VGe2 (Pnma)
functional: optB86b-vdW
DOS near E_F (about ±0.4 eV): 0.724 states/eV per atom